Computed values

Calculations on ordered Rb0.5K0.5Ba3 (P-6m2) with RPBE yield a density of states within about 0.4 eV of the Fermi level of 1.110 states/eV per atom, a highest zone-centre vibration of the computed cell of 96.04 cm⁻¹ and an energy of mixing from KBa3 and RbBa3 in the P63/mmc structure of 0.872 meV/atom.

Calculations on Li2LuIn (Fm-3m) with PBE yield a volume of 19.4 Å³/atom.

With PBE, we obtain for GePBr (C2) (remark: doubtful) a density of states within about 0.4 eV of the Fermi level of 0.112 states/eV per atom.

When bulk ZnS (2H, P63mc) is measured, the band gap is 3.91 eV (2 K, gap at Gamma). With HSE06@PBE, we obtain for the (10-10) surface of hexagonal zinc monosulfide (16.4 Å thick) a calculated smallest direct gap of 3.479 eV.

With PBEsol, we obtain for the neutral O(i) defect in CdZn2S2Se (P3m1) (24-atom supercell, elemental reference states) a formation energy of -0.29 eV.

With PET-OMAD-S (machine-learned potential), we obtain for the (110) surface of Al3PN2 (Cmc2_1) (15.1 Å thick) a surface energy of 1.33 J/m2.

Calculations on the neutral Mo(Hf) defect in ordered Hf0.5Zr0.5W0.5Mo1.5 (R3m) (calculated in a cell of 24 atoms) with PBEsol yield a density of states within about 0.4 eV of the Fermi level of 0.625 states/eV per atom.

With PBE, we obtain for the (11-20) surface of CuPt-ordered InAs0.5Sb0.5 (R3m) (6.7 Å thick) (remark: doubtful: it includes the strain energy of another functional's geometry) a surface energy of 0.42 J/m2.

Calculations on the (110) surface of ordered Mg0.8Cd0.2Ag (P4/mmm) (7.1 Å thick) with PBE yield a work function of 4.04 eV.

Calculations on the Sn(Sb) defect in Ga3PAsSb (P3m1) (1 of 4 replaced) with PBEsol yield a lattice constant a of 4.031 Å, a lattice constant c of 10.07 Å, a mean distance from the doped site to its 4 nearest neighbours of 2.576 Å and a change in volume per atom of -0.352 %.

Calculations on the (11-20) surface of KYS2 (R-3m) (4.1 Å thick) with PBE yield an ionization energy of 5.33 eV.

With HSE03, we obtain for the neutral V(Se) defect in a sheet of ordered AlSe0.5S0.5 (calculated in a cell of 36 atoms) (remark: doubtful) an electron affinity of 4.19 eV.